Computed values

Crystal & Symmetry & Case & experiment & Functional & Remark & ΔE$_f$ [eV/atom] \\
\hline
TiZr2Se3Te2S & Cm & - & - & HSE06+D3(BJ) & doubtful: it includes the strain energy of another functional's geometry & -1.29 \\
ordered Ga$_{0.4}$Sc$_{0.6}$N & C2/m & - & - & SevenNet-l3i5 (machine-learned potential) & - & -1.17 \\
VBaNaF$_6$ & P312 & - & - & PBEsol & - & -3.16 \\
PtIr$_7$ & Fmm2 & - & - & PET-OMat-S (machine-learned potential) & - & 0.11 \\
Cu$_5$Ag & P2/m & - & - & r2SCAN & - & 0.08 \\
HgSn$_2$Cd$_2$Te$_5$ & P-1 & P-1 atomic arrangement with 56% mixed pairs & - & vdW-DF2 & doubtful: it includes the strain energy of another functional's geometry & -0.06 \\
Bi$_2$Sn$_8$AsP$_3$ & Pm & - & - & MACE-MPA-0 (machine-learned potential) & doubtful: it relaxed to a cell whose proportions differ from the given one's by over 8% & 0.02 \\
Ge2SnSiO8 & Imm2 & - & - & PBEsol & - & -1.94 \\
Zn$_4$Ru$_2$Sc$_3$ & C2/m & - & - & HSE06 & - & -0.39 \\
NiRhSi$_3$Ge & P2/m & - & - & PET-OMat-S (machine-learned potential) & - & -0.35 \\
Ga$_3$PtMg$_3$Ge$_2$ & P-62m & - & - & SCAN+rVV10 & - & -0.45 \\
SnTi$_2$BaO$_6$ & P4/mmm & - & - & rMS-RPBEl & doubtful: it includes the strain energy of another functional's geometry & -2.50 \\
Ag$_2$CuFr$_3$Sb$_2$ & C2/m & - & - & r²SCAN+D4+SOC & doubtful: it includes the strain energy of another functional's geometry & -0.31 \\
Ir$_7$Cu & Fm-3m & - & - & SevenNet-0 (machine-learned potential) & - & 0.09 \\
AuCu7 & Fm-3m & - & - & PBEsol & - & 0.00 \\
CBrN & R3m & - & CBrN (Pmmn): formation enthalpy = 33.58 kcal/mol (298 K) & r²SCAN+D3(BJ) & - & 0.38 \\
C$_4$H$_{12}$CuN$_2$O$_6$ & C2/c & - & - & TM & doubtful: it includes the strain energy of another functional's geometry & -0.63 \\
TaTe$_2$ & Pa-3 & - & - & optB88-vdW & - & 0.06 \\
HgPbSe$_2$ & P4/mmm & - & - & optB86b-vdW & doubtful: it includes the strain energy of another functional's geometry & -0.09 \\
Sn$_2$Hg$_3$Rb$_2$S$_8$ & P-1 & - & - & r2SCAN & - & -0.66 \\
NiRh$_4$Mo$_3$ & Cmm2 & - & - & HSE06 & doubtful: it includes the strain energy of another functional's geometry & -0.05 \\
PtCuAl2 & Cmme & - & - & N12 & - & -0.60 \\
RbLiCuP & P21/m & - & - & PBEsol & - & -0.39 \\
GaB$_2$As$_3$ & Imm2 & - & - & RPA@r²SCAN & - & -0.13 \\